First-principles data

At the r²SCAN level, a dilute Cu dopant in Ta5N6 (space group No. 193) shows a solution energy of Cu of -0.10 eV, a heat of solution of copper at its solubility limit of -0.10 eV and a volume change per Cu solute atom of -0.8 Å³.

According to r²SCAN, a dilute Cu dopant in V2B3 (space group No. 63) has a solution energy of Cu of 1.53 eV, a heat of solution of copper at its solubility limit of 1.53 eV, a volume change per Cu solute atom of 0.2 Å³ and an enthalpy of solution at saturation relative to that from the pure element of 0.00 eV.

At the r²SCAN level, a dilute Cu dopant in Nb5N6 (space group No. 193) shows a solution energy of Cu of 0.66 eV, a heat of solution of copper at its solubility limit of 0.66 eV, a volume change per Cu solute atom of -1.1 Å³ and an enthalpy of solution at saturation relative to that from the pure element of 0.00 eV.

At the r²SCAN level, a dilute Cu solute in ScZr5N4 (space group C2/m) shows a solution energy of Cu of 2.08 eV, a heat of solution of copper at its solubility limit of 2.52 eV, a volume change per Cu solute atom of 12.3 Å³ and an enthalpy of solution at saturation relative to that from the pure element of 0.44 eV.

According to r²SCAN, a dilute Cu dopant in Co5Fe6Mn (space group No. 65) has a solution energy of Cu of -0.14 eV, a heat of solution of copper at its solubility limit of -0.04 eV, a volume change per Cu solute atom of -1.5 Å³ and an enthalpy of solution at saturation relative to that from the pure element of 0.09 eV.

At the r²SCAN level, a dilute Cu solute in Fe2Co5 (space group C2/m) shows a solution energy of Cu of 0.42 eV, a heat of solution of copper at its solubility limit of 0.42 eV, a volume change per Cu solute atom of -0.4 Å³ and an enthalpy of solution at saturation relative to that from the pure element of 0.00 eV.

At the r²SCAN level, a dilute Cu dopant in AlRh5Ti2 (space group No. 55) shows a solution energy of Cu of 0.02 eV, a heat of solution of copper at its solubility limit of 0.04 eV, a volume change per Cu solute atom of -1.4 Å³ and an enthalpy of solution at saturation relative to that from the pure element of 0.02 eV.

At the r²SCAN level, a dilute Cu dopant in β-diniobium carbide (space group No. 162) shows a solution energy of Cu of 2.68 eV, a heat of solution of copper at its solubility limit of 2.68 eV, a volume change per Cu solute atom of -3.7 Å³ and an enthalpy of solution at saturation relative to that from the pure element of 0.00 eV.

At the r²SCAN level, a dilute Cu dopant in Ti2GeSi (space group No. 11) shows a solution energy of Cu of 0.93 eV, a heat of solution of copper at its solubility limit of 1.05 eV, a volume change per Cu solute atom of -1.7 Å³ and an enthalpy of solution at saturation relative to that from the pure element of 0.12 eV.

At the r²SCAN level, a dilute Cu dopant in ReWTa2 (space group No. 225) shows a solution energy of Cu of 0.89 eV, a heat of solution of copper at its solubility limit of 0.89 eV, a volume change per Cu solute atom of -2.5 Å³ and an enthalpy of solution at saturation relative to that from the pure element of 0.00 eV.

At the r²SCAN level, a dilute Cu dopant in CuAl2-type dichromium boride shows a solution energy of Cu of 1.20 eV, a heat of solution of copper at its solubility limit of 1.20 eV, a volume change per Cu solute atom of 0.5 Å³ and an enthalpy of solution at saturation relative to that from the pure element of 0.00 eV.

According to r²SCAN, a dilute Cu dopant in orthorhombic CoMnSi has a solution energy of Cu of 0.44 eV, a heat of solution of copper at its solubility limit of 0.46 eV, a volume change per Cu solute atom of 1.6 Å³ and an enthalpy of solution at saturation relative to that from the pure element of 0.03 eV.

At the r²SCAN level, a dilute Cu dopant in InHf4N (space group No. 10) shows a solution energy of Cu of 0.54 eV, a heat of solution of copper at its solubility limit of 1.08 eV, a volume change per Cu solute atom of -6.7 Å³ and an enthalpy of solution at saturation relative to that from the pure element of 0.54 eV.

According to r²SCAN, a dilute Cu dopant in CoFe (space group No. 227) has a solution energy of Cu of 0.45 eV, a heat of solution of copper at its solubility limit of 0.45 eV, a volume change per Cu solute atom of 0.2 Å³ and an enthalpy of solution at saturation relative to that from the pure element of 0.00 eV.

According to r²SCAN, a dilute Cu solute in Ru2Rh3 (space group C2/m) has a solution energy of Cu of 0.28 eV, a heat of solution of copper at its solubility limit of 0.28 eV, a volume change per Cu solute atom of -1.2 Å³ and an enthalpy of solution at saturation relative to that from the pure element of 0.00 eV.

According to r²SCAN, a dilute Cu dopant in HfYN2 (space group No. 166) has a solution energy of Cu of 1.84 eV, a heat of solution of copper at its solubility limit of 1.84 eV, a volume change per Cu solute atom of -3.2 Å³ and an enthalpy of solution at saturation relative to that from the pure element of 0.00 eV.

According to r²SCAN, a dilute Cu solute in Ti5Al2C3 (space group R-3m) has a solution energy of Cu of 0.73 eV, a heat of solution of copper at its solubility limit of 1.04 eV, a volume change per Cu solute atom of -1.9 Å³ and an enthalpy of solution at saturation relative to that from the pure element of 0.30 eV.

According to r²SCAN, a dilute Cu solute in V5SiC2 (space group I4/mcm) has a solution energy of Cu of 0.86 eV, a heat of solution of copper at its solubility limit of 0.86 eV, a volume change per Cu solute atom of 0.3 Å³ and an enthalpy of solution at saturation relative to that from the pure element of 0.00 eV.

According to r²SCAN, a dilute Cu dopant in RhNb2Hf2 (space group No. 139) has a solution energy of Cu of -0.41 eV, a heat of solution of copper at its solubility limit of 0.05 eV, a volume change per Cu solute atom of -0.1 Å³ and an enthalpy of solution at saturation relative to that from the pure element of 0.46 eV.

According to r²SCAN, a dilute Cu solute in Hf5N2 (space group C2/c) has a solution energy of Cu of 1.81 eV, a heat of solution of copper at its solubility limit of 2.35 eV, a volume change per Cu solute atom of 14.1 Å³ and an enthalpy of solution at saturation relative to that from the pure element of 0.54 eV.

At the r²SCAN level, a dilute Cu dopant in Ru2ZrY (space group No. 123) shows a solution energy of Cu of 0.15 eV, a heat of solution of copper at its solubility limit of 0.46 eV, a volume change per Cu solute atom of 1.5 Å³ and an enthalpy of solution at saturation relative to that from the pure element of 0.31 eV.

According to r²SCAN, a dilute Cu dopant in Hf6C5N (space group No. 12) has a solution energy of Cu of 2.19 eV, a heat of solution of copper at its solubility limit of 2.24 eV, a volume change per Cu solute atom of 10.7 Å³ and an enthalpy of solution at saturation relative to that from the pure element of 0.05 eV.

According to r²SCAN, a dilute Cu dopant in Au2NbTa2 (space group No. 139) has a solution energy of Cu of 0.10 eV, a heat of solution of copper at its solubility limit of 0.14 eV, a volume change per Cu solute atom of -4.7 Å³ and an enthalpy of solution at saturation relative to that from the pure element of 0.04 eV.

According to GGA-PBEsol, a dilute Cu dopant in Cr3Si-type PtNb3 has a solution energy of Cu of 0.33 eV, a heat of solution of copper at its solubility limit of 0.34 eV, a volume change per Cu solute atom of -2.5 Å³ and an enthalpy of solution at saturation relative to that from the pure element of 0.01 eV.